{"compound": "cubic Ca12Ag6Sn", "space_group": "Im-3, No. 204", "method": "DFT (r2SCAN)", "calculated band-gap energy [eV]": 0.0}
{"compound": "monoclinic Y6P5", "space_group": "C2/m, No. 12", "method": "DFT (r2SCAN)", "unscreened plasma energy of the conduction electrons [eV]": 2.55, "minimum unscreened plasma energy over polarizations [eV]": 2.46, "lowest plasmon energy ħω_pl [eV]": 16.02, "solar absorptivity of the opaque material [%]": 65, "fraction of daylight transmitted by a 10-nm-thick film [%]": 40, "width of the hyperbolic region [eV]": 0.00}
{"compound": "orthorhombic ScRu2Si2", "space_group": "Pbcm, No. 57", "method": "DFT (r2SCAN)", "V_zz(Sc) [×10²¹ V/m²]": 1.58, "EFG asymmetry parameter η at the Sc site": 0.06, "Sc quadrupolar coupling constant C_Q (absolute value) [MHz]": 8.41, "highest zero-field quadrupole resonance frequency of the Sc nuclei [MHz]": 1.80}
{"compound": "orthorhombic Au3GaAl", "space_group": "Pmmn, No. 59", "method": "DFT (r2SCAN)", "CIELAB lightness": 88, "CIELAB a*": -1, "b* (CIELAB color)": 4, "CIE 1976 a,b chroma": 4}
{"compound": "monoclinic Na2Cr2AsSe6", "space_group": "C2/m, No. 12", "method": "DFT (r2SCAN)", "energy above hull (E_hull) [meV per atom]": 14, "cohesive energy (E_coh) [eV per atom]": 3.29, "mass density [g/cm³]": 4.62}
{"compound": "monoclinic K4ThSe4", "space_group": "C2/m, No. 12", "method": "r2SCAN + SOC", "valence-band spin splitting [meV]": 0.00, "α (VB spin splitting) [eV Å]": 0.00, "conduction-electron spin splitting [meV]": 0.00, "conduction-band spin-splitting constant α [eV Å]": 0.00}
{"compound": "tetragonal ordered Hf0.2Zr0.8Ru", "space_group": "P4/mmm, No. 123", "method": "DFT (r2SCAN)", "nearest-neighbour bond length d(Hf–Ru) [Å]": 2.80, "nearest-neighbour bond length d(Zr–Ru) [Å]": 2.82}
{"compound": "Ca2Pd3GaSi4", "space_group": "P-4m2", "method": "DFT (r2SCAN)", "ħω_p [eV]": 5.15, "v_F,rms [×10⁵ m/s]": 7.25, "interconnect figure of merit ρλ [×10⁻¹⁶ Ω m²]": 13.9, "lowest Drude plasma frequency [eV]": 3.92, "maximum Drude plasma frequency [eV]": 5.67, "ρ × λ (best axis) [×10⁻¹⁶ Ω m²]": 11.8}
{"compound": "monoclinic Cs6AuH3Br2", "space_group": "C2/m, No. 12", "method": "r2SCAN + SOC", "SOC-corrected r2SCAN band gap [eV]": 2.72}
{"compound": "tetragonal Ag4Au4Bi", "space_group": "I4/mmm, No. 139", "method": "DFT (r2SCAN)", "Bi 6p electron count per atom (filled states)": 3.6, "normalized first moment of the occupied Bi 6p projected density of states about E_F [eV]": -3.69}
{"compound": "monoclinic zinc manganite", "space_group": "Cm, No. 8", "method": "hybrid DFT (HSE06)", "maximum absolute site-projected moment within Mn spheres [μ_B]": 3.98, "maximum absolute site-projected moment within O spheres [μ_B]": 0.12}
{"compound": "orthorhombic HfZrGa", "space_group": "Fmmm, No. 69", "method": "DFT (r2SCAN)", "bulk modulus B_0 [GPa]": 119}
{"compound": "monoclinic ordered Ba0.5Sr0.5AgH3", "space_group": "C2/c, No. 15", "method": "DFT (r2SCAN)", "electron effective mass m_e* along the b direction [m0]": 0.39, "electron m* at 18° relative to [101] [m0]": 0.59, "electron m* at 2° relative to [10−1] [m0]": 1.2}
{"compound": "orthorhombic CdSn2S3", "space_group": "Imm2, No. 44", "method": "hybrid DFT (HSE06)", "calculated direct band gap [eV]": 1.38, "calculated electronic band gap E_g with SOC included [eV]": 0.85, "calculated lowest direct bandgap including spin-orbit interaction [eV]": 1.34}
{"compound": "monoclinic Tl3Pb2PuTe6", "space_group": "C2/m, No. 12", "method": "r2SCAN+rVV10", "total magnetic moment per atom [μ_B/atom]": 0.0}
{"compound": "trigonal Tl3Mg2VF9", "space_group": "P-3m1, No. 164", "method": "r2SCAN+U", "volume [Å3/atom]": 14}
{"compound": "monoclinic Ba2Sr3CaS6", "space_group": "C2/m, No. 12", "method": "r2SCAN+rVV10", "C11 [GPa]": 93.4, "C12 [GPa]": 27.4, "C13 [GPa]": 36.1, "C22 [GPa]": 92.5, "C23 [GPa]": 35.6, "C33 [GPa]": 84.1}
{"compound": "orthorhombic cesium hypophosphite", "space_group": "Pnma, No. 62", "method": "DFT (r2SCAN)", "energy offset between the first and second valence bands [eV]": 0.00}
{"compound": "RbAgZnTe2", "space_group": "Cmme", "method": "r2SCAN+rVV10", "V_zz(Rb) [×10²¹ V/m²]": 2.27, "EFG asymmetry parameter η at the Rb site": 0.71, "Rb quadrupolar coupling constant C_Q (absolute value) [MHz]": 7.34, "highest zero-field quadrupole resonance frequency of the Rb nuclei [MHz]": 3.96, "V_zz(Ag) [×10²¹ V/m²]": -19.0, "EFG asymmetry parameter η at the Ag site": 0.31}
{"compound": "Ca2BN2H", "space_group": "Pnma", "method": "DFT (r2SCAN)", "C11 [GPa]": 106, "C12 [GPa]": 44.1, "C13 [GPa]": 66.9, "C22 [GPa]": 133, "C23 [GPa]": 34.2, "C33 [GPa]": 120}
{"compound": "orthorhombic Ca2IrPtZn", "space_group": "Imm2, No. 44", "method": "DFT (r2SCAN)", "formation energy from the elements [eV per atom]": -0.7}
{"compound": "CsPuMo2O8", "space_group": "P-3m1", "method": "DFT (r2SCAN)", "ab-plane effective electron mass [m0]": 3.8}
{"compound": "monoclinic ordered Cs0.5Rb0.5AtO3", "space_group": "Pm, No. 6", "method": "r2SCAN shifted to the HSE06 gap + SOC", "refractive index along the c axis at 589 nm": 2.27, "refractive index at 589 nm for light polarized along a": 2.42, "b-axis refractive index at 589 nm": 2.52}
{"compound": "rhombohedral TlAc(SeO3)2", "space_group": "R-3, No. 148", "method": "DFT (r2SCAN)", "energy offset between the first and second valence bands [eV]": 0.32}